Calculated properties

Formula & Case & Functional & Remark & Projectile depth in the 48 fs snapshot [angstrom] \\
\hline
bare W(100) & one impact of a neutral 25 eV He atom, incident along the normal, on a line that passes 0.81 Å from W at the top and 1.67 Å from W 1.5 Å below the top, slab at 0 K, depths below the host's highest atom, negative above it & r2SCAN molecular dynamics & one trajectory, not a mean & -3.68 \\